DFT results

Compound  Space group  Functional  Remark  Result
Ni4MnFe3  I4/mmm  DFT (PBEsol)  -  G_VRH 104.9 GPa; modulus of elasticity (Hill average) 267.4 GPa; ω_max(Γ) of the simulation cell 319.4 cm^-1; VRH Poisson's ratio 0.275; polycrystalline longitudinal sound velocity 6.184 km s⁻¹; polycrystalline transverse sound velocity 3.446 km s⁻¹
LiMgLa₂Rh₂Si₄  C222, orthorhombic  MACE-MPA-0 (machine-learned potential)  -  G_VRH 47.56 GPa; modulus of elasticity (Hill average) 122.3 GPa; ω_max(Γ) of the simulation cell 447.8 cm^-1; mixing energy relative to MgLaRhSi₂ and LiLaRhSi₂ in the I-4m2 structure 6.993 meV atom⁻¹; VRH Poisson's ratio 0.285; polycrystalline longitudinal sound velocity 5.301 km s⁻¹
LaLuO₃  P6₃/mmc, hexagonal  SevenNet-l3i5 (machine-learned potential)  -  G_VRH 56.76 GPa; modulus of elasticity (Hill average) 148.2 GPa; C11 207.0 GPa; C12 106.9 GPa; C13 83.47 GPa; C33 184.4 GPa
Ba4CaAg  P4/mmm  PET-OMAD-S (machine-learned potential)  -  G_VRH 7.47 GPa; modulus of elasticity (Hill average) 18.53 GPa; C11 26.64 GPa; C12 2.68 GPa; C13 7.60 GPa; C33 18.25 GPa
Au8Al  I4/mmm  PET-OMAD-S (machine-learned potential)  -  G_VRH 19.07 GPa; modulus of elasticity (Hill average) 55.02 GPa; C11 182.9 GPa; C12 143.5 GPa; C13 152.5 GPa; C33 174.3 GPa
SrZnCl4  I41/a  DFT (PBEsol)  -  G_VRH 14.59 GPa; modulus of elasticity (Hill average) 38.74 GPa; C11 60.34 GPa; C12 29.99 GPa; C13 26.75 GPa; C33 51.81 GPa
Co₄Pt₅Ni₄  I4/m, tetragonal  PET-OMat-S (machine-learned potential)  -  G_VRH 84.37 GPa; modulus of elasticity (Hill average) 220.6 GPa; C11 272.8 GPa; C12 145.5 GPa; C13 154.4 GPa; C33 260.3 GPa
Mg₃ZnLa₄Sn₄  C2/m, monoclinic  PET-OMat-S (machine-learned potential)  -  G_VRH 31.28 GPa; modulus of elasticity (Hill average) 77.59 GPa; ω_max(Γ) of the simulation cell 232.0 cm^-1; mixing energy relative to MgLaSn and ZnLaSn in the I4/mmm structure 4.47 meV atom⁻¹; VRH Poisson's ratio 0.240; polycrystalline longitudinal sound velocity 4.011 km s⁻¹
Zn₄CdIn₃Ga₄  I4mm, tetragonal  PET-MAD-S 1.6 (machine-learned potential)  -  G_VRH 11.90 GPa; modulus of elasticity (Hill average) 33.15 GPa; ω_max(Γ) of the simulation cell 191.4 cm^-1; mixing energy relative to ZnInGa and ZnCdGa in the P4/nmm structure 2.510 meV atom⁻¹; VRH Poisson's ratio 0.393; polycrystalline longitudinal sound velocity 3.065 km s⁻¹
Fe₂CoSi  I4/mmm, tetragonal  DFT (r2SCAN)  doubtful  G_VRH 34.61 GPa; modulus of elasticity (Hill average) 97.55 GPa; mixing energy relative to Fe₃Si and Co₃Si in the Fm-3m structure 72.86 meV atom⁻¹; VRH Poisson's ratio 0.409; polycrystalline longitudinal sound velocity 5.526 km s⁻¹; polycrystalline transverse sound velocity 2.164 km s⁻¹
NaAg2Bi3ZrS8  C2/m  MACE-MPA-0 (machine-learned potential)  -  G_VRH 14.94 GPa; modulus of elasticity (Hill average) 40.27 GPa; ω_max(Γ) of the simulation cell 274.9 cm^-1; mixing energy relative to Ag₃Bi₃ZrS₈ and Na₃Bi₃ZrS₈ in the R-3m structure 2.324 meV atom⁻¹; VRH Poisson's ratio 0.348; polycrystalline longitudinal sound velocity 3.404 km s⁻¹
Ba₄SnF₁₀  I4/m, tetragonal  DFT (PBEsol)  -  G_VRH 24.72 GPa; modulus of elasticity (Hill average) 65.94 GPa; C11 100.8 GPa; C12 49.88 GPa; C13 48.45 GPa
FeCo₃B₄  Cm, monoclinic  PET-OMat-S (machine-learned potential)  -  G_VRH 136.3 GPa; modulus of elasticity (Hill average) 353.3 GPa; ω_max(Γ) of the simulation cell 668.2 cm^-1; mixing energy relative to FeB and CoB in the Cmcm structure 10.32 meV atom⁻¹; VRH Poisson's ratio 0.296; polycrystalline longitudinal sound velocity 8.019 km s⁻¹
Ta₂WMn  P4/mmm, tetragonal  MACE-MPA-0 (machine-learned potential)  -  G_VRH 101.6 GPa; modulus of elasticity (Hill average) 273.1 GPa; C11 467.1 GPa; C12 201.5 GPa; C13 212.2 GPa; C33 440.8 GPa
PdAu₄Ag₃  I4/mmm, tetragonal  EAM (force field)  -  G_VRH 35.49 GPa; modulus of elasticity (Hill average) 98.55 GPa; C11 177.7 GPa; C12 141.5 GPa; C13 131.2 GPa; C33 165.1 GPa
LaMn₂GeSi  I4mm, tetragonal  DFT (r2SCAN)  doubtful  G_VRH 60.41 GPa; modulus of elasticity (Hill average) 140.8 GPa; C11 153.5 GPa; C12 38.57 GPa; C13 40.28 GPa; C33 98.12 GPa